Simulation summary

Within r2SCAN+rVV10, the (100) surface of Cr$_2$F$_5$ [C2/c] is found to have a specific surface energy of 0.6 J/m^2.
The (213) surface of Pd$_5$B$_3$ [I4/mcm] was studied in DFT-r2SCAN, where its specific surface energy equals 1.0 J/m^2.